First-principles data

Q: What does HSE06 give for a complex of hafnium-site tungsten and an oxygen self-interstitial in baddeleyite-type hafnium oxide (lowest-energy configuration for each charge state) (remark: not checked against measurements)?
A: The relaxation volume (charge 0) is -4.5 Å³, the slope of the formation energy with tensile biaxial strain in the (001) plane (charge 0) is 142 meV/% and the slope of the formation energy with tensile strain under uniaxial stress along [100] (charge 0) is 104 meV/%.

Q: What does r2SCAN on r2SCAN+rVV10 geometries give for a Sn atom (bonded to 3 N and C) of gaseous tris(dimethylamido)(isopropyl)tin (Sn(iPr)(NMe2)3) (free molecule)?
A: The Bader charge of Sn (ground state) is 1.92 e and the Bader charge of Sn (with the core hole, counting its charge) is 2.09 e.

Q: What does r2SCAN+rVV10//rev-vdW-DF2 give for CCCHCO on the (110) surface of molybdenum (remark: the same calculation in rev-vdW-DF2 missed its lab check)?
A: The formation energy (against CH4(g), H2O(g) and H2(g)) is 3.87 eV.

Q: What does r2SCAN give for interstitial O in amorphous In-Ga-O with an In/Ga atomic ratio of 1/1 (at a site where it rests at charge 0 as a peroxide ion, with O bonded to Ga at 1.89 Å, In at 2.21 Å, and O bonded to In at 2.15 Å, Ga at 2.27 Å, In at 2.37 Å, Fermi level at the conduction band minimum, against ½O2) (remark: a learned potential made the glass; not checked against measurements, and a related check on crystals missed; a single hole may be bound too weakly; one site in one model)?
A: The formation energy (charge -1) is 0.47 eV.